Q: What does r2SCAN give for Hg₂LiS₃SeTl (Cm, #8)?
A: The avg. distance from S to its 4 NNs is 2.533 Å and the avg. distance from Se to its 4 NNs is 2.636 Å.

Q: What does r2SCAN give for AgInSSe (Pm, #6)?
A: The avg. distance from S to its 4 NNs is 2.533 Å and the avg. distance from Se to its 4 NNs is 2.650 Å.

Q: What does r2SCAN give for MgZn3SeS2Te (Amm2)?
A: The avg. distance from S to its 4 NNs is 2.404 Å.

Task: estimate the r2SCAN result for AgAlO₃SZn₂ (Cm, #8).
Answer: avg. distance from S to its 4 NNs 2.343 Å and avg. distance from O to its 4 NNs 2.041 Å

Task: estimate the PBEsol result for S₃Se₂TeZn₆ (P1, #1).
Answer: avg. distance from S to its 4 NNs 2.340 Å

Q: What does r2SCAN give for MgCdZnSe2S (P1)?
A: The avg. distance from S to its 4 NNs is 2.462 Å.

Q: What does HSE06 give for Cd₅S₄Se₂Zn (Cm, #8)?
A: The avg. distance from S to its 4 NNs is 2.520 Å.

Task: estimate the r2SCAN result for NaCd2InSe3S (Cm).
Answer: avg. distance from S to its 4 NNs 2.578 Å and avg. distance from Se to its 4 NNs 2.684 Å

Task: estimate the r2SCAN result for GeLi₂MgS₂Se₂ (C2, #5).
Answer: avg. distance from S to its 4 NNs 2.410 Å and avg. distance from Se to its 4 NNs 2.504 Å

Task: estimate the HSE06 result for Ac4SeS3Te2 (Cm).
Answer: avg. distance from S to its 4 NNs 2.959 Å and avg. distance from Se to its 4 NNs 3.009 Å

Task: estimate the r2SCAN result for SSe₂Y₂ (P1̄, #2).
Answer: avg. distance from S to its 4 NNs 2.743 Å

Task: estimate the HSE06 result for Hg₄Mg₂S₅Se (Cm, #8).
Answer: avg. distance from S to its 4 NNs 2.533 Å and avg. distance from Se to its 4 NNs 2.609 Å

Q: What does PBEsol give for SSe₃Sn₄ (Cm, #8)?
A: The avg. distance from S to its 4 NNs is 2.731 Å and the avg. distance from Se to its 4 NNs is 2.835 Å.

Task: estimate the r2SCAN result for Cd₂GaNaS₃Se (Cm, #8).
Answer: avg. distance from S to its 4 NNs 2.529 Å and avg. distance from Se to its 4 NNs 2.634 Å

Q: What does r2SCAN give for Cu2CdSnSe2S2 (Fmm2)?
A: The avg. distance from S to its 4 NNs is 2.406 Å.

Q: What does HSE06 give for Hg₂SSe₄TeZn₄ (C2, #5)?
A: The avg. distance from S to its 4 NNs is 2.484 Å and the avg. distance from Te to its 4 NNs is 2.697 Å.

Q: What does HSE06 give for Cd4Zn2SeS3Te2 (C2)?
A: The avg. distance from S to its 4 NNs is 2.519 Å and the avg. distance from Se to its 4 NNs is 2.653 Å.

Task: estimate the r2SCAN result for BeMg3SeS3 (Cm).
Answer: avg. distance from S to its 4 NNs 2.390 Å

Task: estimate the r2SCAN result for S₅SeY₄ (P1̄, #2).
Answer: avg. distance from S to its 4 NNs 2.741 Å

Task: estimate the r2SCAN result for S₃Y₂ (C2/c, #15).
Answer: avg. distance from S to its 4 NNs 2.743 Å

Task: estimate the r2SCAN result for In₂S₅SeY₂ (P1, #1).
Answer: avg. distance from S to its 4 NNs 2.711 Å

Task: estimate the HSE06 result for Hg₂SSe₃Zn₂ (C2, #5).
Answer: avg. distance from S to its 4 NNs 2.471 Å and avg. distance from Se to its 4 NNs 2.567 Å

Task: estimate the HSE06 result for MgS₃Te₂Zn₄ (Cm, #8).
Answer: avg. distance from S to its 4 NNs 2.407 Å

Q: What does r²SCAN+D3(BJ) give for La4Se3SAt4 (Cm)?
A: The avg. distance from S to its 4 NNs is 2.893 Å and the avg. distance from Se to its 4 NNs is 2.945 Å.

Task: estimate the r2SCAN result for Hg₂OS (Cm, #8).
Answer: avg. distance from S to its 4 NNs 2.591 Å

Task: estimate the PBEsol result for S₃SeSn₄ (Cm, #8).
Answer: avg. distance from S to its 4 NNs 2.718 Å and avg. distance from Se to its 4 NNs 2.819 Å

Q: What does HSE06 give for MgCd3SeTeS2 (Amm2)?
A: The avg. distance from S to its 4 NNs is 2.556 Å.

Q: What does r2SCAN give for Cd₂Mg₂STe₃ (Cm, #8)?
A: The avg. distance from S to its 4 NNs is 2.543 Å and the avg. distance from Te to its 4 NNs is 2.806 Å.

Q: What does r2SCAN give for Cd₂Hg₄S₅Se (Cm, #8)?
A: The avg. distance from S to its 4 NNs is 2.563 Å and the avg. distance from Se to its 4 NNs is 2.658 Å.

Q: What does r2SCAN give for Cu₂GeHgSSeTe₂ (Cm, #8)?
A: The avg. distance from S to its 4 NNs is 2.399 Å and the avg. distance from Te to its 4 NNs is 2.626 Å.

Q: What does r2SCAN give for Cu2CdGeTeSSe2 (Cm)?
A: The avg. distance from S to its 4 NNs is 2.348 Å and the avg. distance from Te to its 4 NNs is 2.639 Å.

Q: What does r2SCAN give for CuInMgS₃ (Cm, #8)?
A: The avg. distance from S to its 4 NNs is 2.420 Å.